| crystal | symmetry | system | lab value | functional | remark | calculated bandgap [eV] |
|---|---|---|---|---|---|---|
| VRu7 | Fm-3m, no. 225 | lattice parameters set to VNi7 values | - | HSE06 | - | 0.00 |
| Ba3SrPb2O8 | Amm2, no. 38 | - | - | DD-PBE0 | - | 2.89 |
| CoB | I41/amd, no. 141 | (001)-plane biaxial strain: +1%, cell clamped out of plane | unstrained CoB (Pnma): band gap 0 eV (a metal, no gap) | HSE06 | - | 0.00 |
| TiWNbC3 | P3m1 | - | - | HSE06 | - | 0.00 |
| ZrMnRhGe | F-43m, no. 216 | lattice parameters set to TiMnRhGe values | - | PBEsol | - | 0.27 |
| MgTl2CdF6 | P4/mmm, no. 123 | at p = 6 GPa | - | GLLB-SC | - | 6.29 |
| Ge2TiSnO6 | Fm-3m | - | - | HSEsol | - | 3.04 |
| RaIrPtO6 | P-31c, no. 163 | - | - | HSE06 | doubtful: the run may have ended in a false, metastable or unconverged electronic or spin state | 0.00 |
| Zn2SeTe | P-4m2 | - | ZnSe0.5Te0.5 (alloy, F-43m): band gap 2.3 eV | LDA (VWN) | - | 0.79 |
| MnAgIn2Te4 | I-42m | -1.5% biaxial strain in the (001) plane | - | r2SCAN | - | 0.00 |
| Sr3Si2SnGe | Imm2, no. 44 | - | - | PBEsol | - | 0.00 |
| Ir2AuCu21 | P2/m, no. 10 | - | - | HSE12 | - | 0.00 |
| PtFe6Ni7 | P4/mmm | at 3 GPa | - | BEEF-vdW | - | 0.00 |
| LiTlO | Pmmn, no. 59 | - | - | PBEsol | - | 0.62 |
| FeSnPb | Ima2, no. 46 | ferromagnetic order | - | HSE06 | - | 0.00 |
| KZn4P3 | R-3m, no. 166 | - | - | HSE12 | - | 1.35 |
| Co3NiAl2 | Cm, no. 8 | (100)-plane biaxial strain: +1.6%, cell clamped out of plane | - | PBEsol | - | 0.00 |
| Cd2Al2S2Se3 | P-3m1, no. 164 | - | - | r2SCAN | - | 1.19 |
| YBiO4 | I41/amd, no. 141 | lattice parameters set to YVO4 values | - | HSE06 | - | 2.70 |
| BeCN2 | I-42d, no. 122 | - | - | GW (G0W0 from r2SCAN) | - | 7.02 |
| BaSiP2O8 | C2/m, no. 12 | (001) biaxial strain, ε = -0.8% | - | HSE06 | - | 7.44 |
| LuScNb2Si2 | P4mm | - | - | HSE06 | - | 0.00 |
| Lu3ScGe4 | Cm | +1% biaxial strain in the (010) plane | - | HSE06 | - | 0.00 |
| BaPbTi2O6 | Amm2, no. 38 | at p = 10 GPa | - | PBEsol | - | 1.89 |
| GeCl3F3Si | C2/m, no. 12 | at p = 1 GPa | - | HSE06+D3 | - | 6.37 |
| Ta3CrAl2C2 | P3m1, no. 156 | (0001) biaxial strain, ε = +2% | - | PBEsol+DMFT | - | 0.00 |
| Nb6Mg3Ag | Amm2, no. 38 | lattice parameters set to Nb6AgHg3 values | - | r2SCAN-L | - | 0.00 |
| beta-NiAs2 | - | (001) biaxial strain, ε = +2.25% | unstrained NiAs2 (β, rammelsbergite, marcasite type, Pnnm): band gap 0.05 eV (ceramic, approximate thermal gap from 400-500 K data, sintered sample, resistivity versus temperature) | optB88-vdW | - | 0.00 |
| TiSeHBr | R3m | on the lattice of HfSeHBr | - | HSE06+D3(BJ) | - | 1.72 |
| AsSe | P21/c, no. 14 | uniaxial strain ∥ [010]: -1% | unstrained AsSe (amorphous): optical gap 2.0 eV (approximate) | SCAN0 | - | 2.58 |
| CrSn3 | I4/mmm, no. 139 | - | - | r2SCAN | - | 0.00 |
| Nb5Ge | P-62m | - | - | HSE06 | - | 0.00 |